Task: estimate the r2SCAN result for an O vacancy decorated with NH near the interface of amorphous Al2O3 on amorphous InGa3Zn2O8 (0.7 Å from interface 1 on the amorphous Al2O3 side) (remark: one site in one model; the glass itself may hold the carrier; includes a wider rearrangement of the stack; the same calculation in HSE06 missed its lab check).
Answer: thermodynamic transition level ε(+2/0) relative to the valence band maximum of amorphous InGa3Zn2O8 0.48 eV

Task: estimate the HISS result for V_O near the a-HfO2/a-InGa3Zn2O8 interface (at a depth of 6.3 Å in amorphous InGa3Zn2O8 from interface 2, with 3 Ga and 1 Zn nearest neighbors) (remark: one site in one model; the glass itself may hold the carrier; a nearby site is lower; a lower state of another sort isn't counted; a lower structure may be missing; the same calculation in HSE06 missed its lab check).
Answer: thermodynamic transition level ε(+2/0) relative to the valence band maximum of amorphous InGa3Zn2O8 2.96 eV